HSE predicts that lithium barium telluride (Li2BaTe2) in I4/mmm, #139 has an energy of formation of -1.5 eV/atom.
PET-OMat-S+D3(BJ) (machine-learned potential) gives AlBNP in Pmc21, #26 (+3% equibiaxial strain in (100)) a volume of 12 Å³/atom.
rVV10 gives BeSe (beryllium selenide) in P4/nmm, #129 (uniaxially strained by -1% along [100]) an energy relative to the unstrained cell of 0.731 meV/atom and a uniaxial stress, positive in tension of -1.222 GPa.
r2SCAN+D3(BJ)-ATM predicts that C14 Be2V in P63/mmc has a density of states within about 0.4 eV of the Fermi level of 0.733 states/eV per atom.
PET-OMat-S (machine-learned potential) predicts that Cd2SiGeP2Bi2 in C2, #5 has a bulk modulus of 45 GPa.
r²SCAN predicts that cesium indium ruthenium hydride (CsInRuH6) in P312, #149 has a lattice constant a of 4.726 Å, a lattice constant c of 6.773 Å, a density of 4.497 g/cm³ and a mean distance to the nearest neighbour of 1.860 Å.
DD-RSH-CAM gives potassium thallium lead chloride (KTlPb2Cl6) in R3, #146 a calculated band gap of 5.0 eV.
HSE predicts that Al3GaAs3Sb in Cm, #8 (-1.5% equibiaxial strain in (100)) has a volume of 24 Å³/atom.
HSEsol gives intermetallic Nb2Ru5Ir in Amm2, #38 a volume of 14 Å³/atom.
GGA-PBEsol predicts that intermetallic V5Al in Cmmm, #65 (under 5 GPa pressure) (remark: without LO-TO splitting) has a top optical phonon of 406 cm-1.
r²SCAN predicts that PdNiRh4La2B2 in I4/mmm, #139 (uniaxially strained by +1.5% along [001]) has a mean transverse strain of -0.384 %.
rMS-RPBEl predicts that calcium lithium phosphide (CaLi4P2) in R-3m, #166 has a mean electron mass of 0.44 m_e.